Computed values

[DFT-r2SCAN] Er (P63/mmc): interband ε2 (3 eV) = 13, interband ε2 (5 eV) = 3.2
[DFT-r2SCAN] Y5Co2B6 (R-3m): elastic constant (C11) = 261 GPa, elastic constant (C12) = 40.7 GPa, elastic constant (C13) = 52.0 GPa, elastic constant (C33) = 148 GPa, elastic constant (C44) = 59.4 GPa, elastic constant (C14) = 0.6 GPa
[DFT-r2SCAN] MgZrIrPt (I-4m2): field gradient Vzz (Mg) = -0.14 ×10²¹ V/m², field gradient's asymmetry (Mg) = 0.00, quadrupole coupling size (Mg) = 0.664 MHz, highest NQR line (Mg) = 0.199 MHz, field gradient Vzz (Zr) = -2.00 ×10²¹ V/m², field gradient's asymmetry (Zr) = 0.00
[DFT-r2SCAN] Sr3Hf2ZrAs6 (C2/m): interband ε2 (3 eV) = 5.9, interband ε2 (5 eV) = 10
[DFT-r2SCAN] Ti6As2O (C2/m): field gradient Vzz (As) = 4.56 ×10²¹ V/m², field gradient's asymmetry (As) = 0.14, quadrupole coupling size (As) = 34.3 MHz, highest NQR line (As) = 17.2 MHz, field gradient Vzz (O) = 2.41 ×10²¹ V/m², field gradient's asymmetry (O) = 0.48
[r²SCAN shifted to the HSE06 gap] BaCu2S2 (Fddd): refractive index at 589 nm (along a) = 3.04, refractive index at 589 nm (along b) = 2.99, refractive index at 589 nm (along c) = 3.35
[r²SCAN+rVV10] La2SbN (Pnma): electron density of states mass = 1.2 m_e, effective density of conduction states at 300 K = 3.3e+19 per cm³, distance to the next conduction band = 0.00 eV, hole mass = 0.26 m_e, hole density of states mass = 0.61 m_e, effective density of valence states at 300 K = 1.2e+19 per cm³
[DFT-r2SCAN] K2In2B2P4O16(OH)2 (P-1): energy above hull = 0.0 meV/atom, cohesive energy = 5.24 eV/atom, density = 3.42 g/cm³
[DFT-r2SCAN] Sc2TeSe (P63/mmc): wavelength (dip in reflectance) = 450 nm, reflectance (dip in reflectance) = 20 %
[DFT-r2SCAN] Mg2Ga2Sn (P4/mbm): interband ε2 (0.5 eV) = 120, interband ε2 (0.75 eV) = 99, interband ε2 (1 eV) = 82, interband ε2 (1.25 eV) = 56, interband ε2 (1.5 eV) = 31, interband ε2 (2 eV) = 13
[r²SCAN+rVV10] Cs3Pa2UAs6 (C2/m): formation energy = -0.93 eV/atom
[DFT-r2SCAN] calcium magnesium oxide (Pnma): electron effective mass = 0.46 m_e
[DFT-r2SCAN] SrIn6Sn4 (P-6m2), 119Sn Mössbauer parameters: mean isomer shift against CaSnO3 or SnO2 = 2.41 mm/s
[DFT-r2SCAN] Ba2Pt3CuSb4 (P-4m2): theoretical band gap with spin-orbit coupling = 0.00 eV
[DFT-r2SCAN] Ti2IrPt5 (Pbam): field gradient Vzz (Ti) = -0.32 ×10²¹ V/m², field gradient's asymmetry (Ti) = 0.67, quadrupole coupling size (Ti) = 1.90 MHz, highest NQR line (Ti) = 0.388 MHz
[r²SCAN+U] V3O5F (Pm): magnetisation = 0.51 T